KCrS2 [P-3m1, trigonal] by HSE -> lattice constant a 3.627 Å, lattice constant c 7.220 Å, density 3.133 g/cm³, mean distance to the nearest neighbour 2.622 Å, shortest distance between two atoms 2.449 Å